First-principles data

1. 2×1-reconstructed Si(001), otherwise H-terminated, reaction Si2H5* + H* → SiH2* + SiH4(g) (elimination from an adsorbed fragment; the group's SiH3 leaves with the other site's H) at neighbouring atoms of two dimers in one row (Si-Si2H5 and Si-H), surface supercell of 2.36 nm²: RPBE//r2SCAN+rVV10 (remark: not checked against measurements) activation energy 2.68 eV, reverse barrier from the adsorbed products 1.57 eV
2. α-cristobalite SiO2(101) surface with a coverage of 4.9 F/nm², etch step (*O)SiF3 + HCl(g) → *OH + SiClF3(g) (HCl breaking the last Si-O back bond; once the site has reacted with 2 HF), in-plane cell area of 1.63 nm²: HSE06-D3(BJ)//r2SCAN+rVV10 with a ωB97M-V cluster correction (remark: r2SCAN+rVV10 missed its lab check on barriers) activation energy Ea with respect to the adsorbed reactant state 1.40 eV, ΔE‡ measured from the separated reactants 1.15 eV, reverse barrier from the adsorbed products 1.07 eV, overall reaction barrier, taken as the greatest climb from any state to a later one on the energy profile including desorption 1.40 eV